Calculations on thermal ALD of Ru on Ru(0001) from Ru(acac)2(CO)2, then O3 (doses: 10 Pa for 2 s then 100 Pa for 10 s, with 5 s purges, acac: acetylacetonate) with a mean-field microkinetic model on RPBE//rev-vdW-DF2 (worse than guessing on published processes) (remark: this model missed its lab check; the model has no sink for the precursor's carbon, so any that stays limits growth; no growth of Ru, with solid RuO2 favoured; that may be false, as this functional puts deposition too far uphill) yield a net GPC (Ru, 100 °C) of 0.00 atoms/nm², a net GPC (Ru, 200 °C) of 0.00 atoms/nm² and a net GPC (Ru, 300 °C) of 0.00 atoms/nm².

Calculations on thermal ALD of RuSi on Ru/Si-terminated CsCl-type RuSi(110) from RuCl4, then SiCl4, then H2 (doses: 10 Pa for 2 s then 100 Pa for 10 s then 100 Pa for 10 s, with 5 s purges) with a mean-field microkinetic model on RPBE//rev-vdW-DF2 (worse than guessing on published processes) (remark: this model missed its lab check; growth from the precursor alone may be false; self-limited growth, off the film's composition; not yet steady) yield a net GPC (Ru, 100 °C) of 0.56 atoms/nm² and a net GPC (Si, 100 °C) of 0.00 atoms/nm².